Simulation summary

formula; symmetry; case; method; remark; result
chalcopyrite CuAlSe2; -; Ag_{Al}, 1 in every 8 substituted; PBEsol; doubtful; "M_tot per cell 0.493 μB; largest single-site spin moment (m_max) 0.028 μB"
tetragonal Sc2ZrCo3; P4/mmm; Ta_{Sc}, 1 in every 8 substituted; HSEsol; doubtful; M_tot per cell 6.916 μB
wurtzite-stannite Cu2HgSiS4; -; Re_{Hg}, 1 in every 4 substituted; r2SCAN+D3(BJ)-ATM; -; "M_tot per cell 1 μB; largest single-site spin moment (m_max) 0.349 μB"
tetragonal AgCu2BiF8; I-4; neutral V_{Cu} (site 1 of 2), 24-atom host supercell; r2SCAN; doubtful; M_tot per cell 3 μB